Compound; Space group; System; Functional; Remark; Result
an isolated pair of neutral Be and Ga atoms; -; lowest electronic state found, relative to the separate atoms; scalar-relativistic CCSD(T); not checked against measurements; "pair interaction energy at an interatomic distance of 0.35 Å 709.0 eV; pair interaction energy at an interatomic distance of 0.4 Å 515.4 eV; pair interaction energy at an interatomic distance of 0.45 Å 383.6 eV; pair interaction energy at an interatomic distance of 0.5 Å 287.6 eV; pair interaction energy at an interatomic distance of 0.6 Å 163.4 eV; pair interaction energy at an interatomic distance of 0.7 Å 96.24 eV"
clean monoclinic ZrO2(-111) surface; -; C atom (bonded to O and Mo, and to O of the surface) of intact adsorbed Mo(CO)6, adsorption density 0.75 nm⁻²; PBEsol ΔSCF on r2SCAN+rVV10 geometries; not checked against measurements; core-level C 1s binding-energy shift (relative to C bonded to O and Mo in gaseous hexacarbonylmolybdenum) -1.41 eV
H_i in a-In-Ga-Zn-O (In:Ga:Zn = 2:1:3); -; -; DD-PBE0; "a learned potential made the glass; not checked against measurements; some of its traps are shallow in r2SCAN, and may ionise in a larger cell"; standard deviation over samples of the +1/-1 transition level, between each charge's most stable site 0.27 eV
OH-terminated amorphous InGaZnO4 (6.9 OH/nm²); -; reaction O-H* + MoO2Cl2 → O-MoO2Cl* + HCl (first ligand exchange), 1.16 nm² surface cell; RPBE//r2SCAN+rVV10; "not checked against measurements; one patch of a glass that a learned potential made"; "E_ads of the unreacted molecule (negative = bound) -0.12 eV; reaction energy from separated reactants to separated products 0.25 eV; reaction energy to the adsorbed product state, referenced to the separated reactants, before desorption 0.22 eV; ΔE_des of the gaseous product 0.04 eV"
Si(100)-(2×1), with one H on each dimer atom; -; reaction Si-H* + HfCl4 → Si-HfCl3* + HCl (ligand exchange on a hydrogen-ended surface), 1.18 nm² cell; r2SCAN+rVV10; not checked against measurements; "activation barrier relative to the adsorbed state 1.70 eV; transition-state energy relative to the separated reactants 1.24 eV; reverse activation energy from the adsorbed products 0.21 eV; max(Ej − Ei) over all states i and later states j of the reaction path, including the desorbed state 1.89 eV"
gaseous [GaI3]2; -; name: gallium triiodide dimer; ωB97M-V//ωB97X-D3(BJ); -; "I 5p character of the vertically ionized orbital 98 %; RMS radius of the orbital vacated by vertical ionization 2.9 Å"
amorphous oxide of In and Ga in the atomic ratio 1:2; -; "O atom (neighbours Ga at 1.97 Å (which has 4 O), Ga at 2.02 Å (5 O), In at 2.17 Å (6 O), Ga at 2.24 Å (4 O); 2.66 Å from the defect) at an O vacancy (charge +1; the missing O was bonded to 3 Ga; nearest metals Ga at 1.6 Å, Ga at 1.9 Å, Ga at 2.2 Å, In at 3.2 Å and Ga at 3.7 Å)"; LAK on r2SCAN geometries; "a learned potential made the glass; this form is never the stable one in HSE06"; "integrated s spin density within the atom's PAW sphere 0.013 electrons; np↑ − np↓ within the atomic PAW sphere 0.103 electrons"
amorphous oxide of In and Zn in the atomic ratio 1:1; -; "O atom (bonded to 1 In and 3 Zn; 3.73 Å from the defect) at interstitial H (charge -1; as H on metal; nearest metals Zn at 1.8 Å, In at 1.9 Å, Zn at 2.0 Å, Zn at 3.0 Å and In at 3.1 Å)"; HSE06 on r2SCAN geometries; "such values missed their lab check; a learned potential made the glass; it may ionize in a larger cell; usually not the lowest form at this charge; the sign means little, as η is near 1"; nuclear quadrupole coupling constant C_Q of ¹⁷O -2.33 MHz
clean RuAl(110) slab; -; "surface Ru atom (bonded to 6 Al and 4 Ru, and to Cl of the adsorbate; 0.1 Å above the adsorbate-free surface's top heavy atom; one of 2 alike) beside reacted SiH2Cl2 (split into ClSi (on Ru), 2 × H (on Ru) and Cl (on Al and Ru)), adsorption density 1.00 nm⁻²"; RPBE ΔSCF on r2SCAN+rVV10 geometries; "its lab check passed, but had no case like this; other products may be lower"; Ru 3d5/2 binding energy shift relative to the substrate peak 0.00 eV
an adlayer of dmap on Ni/Si-terminated NiSi(111); -; 1.54 nm² cell, dmap: 1-dimethylamino-2-propoxide; RPBE//rev-vdW-DF2; "not checked against measurements; a forced packing, past saturation"; average formation energy ΔE_form per adsorbed species at 4.5 adsorbates/nm², with gaseous CH4, H2O, NH3 and H2 as references 6.53 eV
ZrO2 with the monoclinic P21/c structure and dual cation substitution by Gd (6.25%) and Ta (6.25%); -; fully relaxed, single Zr28Gd2Ta2O64 SQS; r2SCAN+rVV10; not checked against measurements; "BH 159 GPa; Hill-averaged shear modulus 90 GPa"
interstitial H2O (molecular or as 2 OH) in a-In-Ga-Zn-O with In:Ga:Zn = 10:1:1; -; mean over sites beside voids, Fermi level at the conduction band minimum, against water vapour; DD-PBE0; "a learned potential made the glass; not checked against measurements, and a related check on crystals missed; without dispersion"; "formation energy (charge 0, as two hydroxyls) -1.22 eV; formation energy (charge 0, as a whole molecule) -0.49 eV"
a-InGaZnO (In:Ga:Zn = 1:1:2); -; in the absence of defects; HSE06 on r2SCAN geometries; "such values missed their lab check, which had only other elements; a learned potential made the glass"; "per-sample mean magnitude of the ¹¹⁵In nuclear quadrupole coupling constant C_Q, averaged across 6 quenched samples 220 MHz; average absolute indium-115 quadrupole coupling constant C_Q (smallest of 6 quenched samples) 210 MHz; highest per-sample mean magnitude of the ¹¹⁵In nuclear quadrupole coupling constant C_Q across 6 quenched samples 237 MHz; scatter (1σ) of the mean size of the quadrupole coupling C_Q of ¹¹⁵In (over 6 quenched samples) 12 MHz"
W; Im-3m; sheared along [-1-11] on the (112) plane with hydrostatic pressure held at 4 GPa, remaining stresses relaxed, stress and strain referenced to the hydrostatically compressed crystal; r2SCAN; -; lowest Christoffel eigenvalue ρv² over all propagation directions at 17.5% shear strain 4.8 GPa
α-quartz SiO2; -; C(Si)-Li(i), charge +1, C2 symmetry, atom: the defect's C, with 4 O as neighbours; r2SCAN; -; "highest single-atom vibrational wavenumber with all other atoms frozen 1004 cm-1; Einstein wavenumber along the intermediate principal axis (all other atoms fixed) 932 cm-1; single-atom vibrational frequency in the softest direction with all other atoms frozen 878 cm-1"
the gas-phase ion-pair formation e⁻ + Sc(vinyl)Cl2 → Sc(vinyl)Cl⁺ + Cl⁻ + e⁻; -; -; r2SCAN-D4//ωB97X-D3(BJ); not checked against measurements; thermodynamic energy threshold E_thr at 0 K 7.98 eV